First-principles data

FePb [P6/mmm], 120° spin structure
functional: GGA-PBEsol
remark: doubtful
relative energy ΔE (FM start = 0): 188.2 meV per Fe atom

Hf2TaSe4Te2 [C2/m], +1.5% shear strain between [010] and [001]
functional: r2SCAN+D3(BJ)
mean nearest-neighbour (NN) spacing: 2.663 Å
minimum first-shell distance around Se: 2.620 Å
largest Se–ligand distance in the first coordination shell: 2.699 Å

monoclinic ordered TiI2.5Br0.5 [No. 8]
functional: r2SCAN+rVV10
D$_{calc}$: 4.787 g/cc
mean nearest-neighbour (NN) spacing: 2.707 Å
cell length a: 6.964 Å
unit-cell edge length b: 12.02 Å
c-axis lattice parameter: 7.084 Å
angle β between the conventional lattice vectors a and c: 108.6 °

Bi$_2$InS$_4$I [C2/m], under biaxial strain of -1.5% in the (001) plane
functional: r²SCAN
hole effective mass (harmonic mean over directions): 0.713 m₀
E$_{strain}$: 3.375 meV/atom
mean biaxial stress (tension positive): -1.277 GPa

TiCr$_2$Pd$_9$ [P4/mmm]
functional: GGA-PBEsol
average volume per atom: 14.3 Å3/atom

TaNiGa [P$\bar{6}$2m], under biaxial strain of +1% in the (0001) plane
functional: r²SCAN
strain perpendicular to the (0001) plane: -1.223 %

Ti2Au2AlGa [P-4m2]
functional: WC
hole effective mass (harmonic mean over directions): 1.563 m₀

Al$_7$PSb$_6$ [I$\bar{4}$m2]
functional: WC
remark: doubtful: it includes the strain energy of another functional's geometry
heat of formation: -0.17 eV/atom